{"compound": "GaN", "system": "Fe-for-Ga substitution, charge -1, spin 2, about Cs symmetry, nucleus: Ga with 4 N at 1.91 to 1.97 Å, 3.18 Å from the atom with the most spin, mean of 2 alike", "method": "PBEsol on HSE06 geometries", "remark": "not a gapped ground state in this method", "⁶⁹Ga nuclear quadrupole coupling eQV_zz/h [MHz]": -12.2, "N↑ − N↓ in the atom's Voronoi cell [electrons]": 0.007}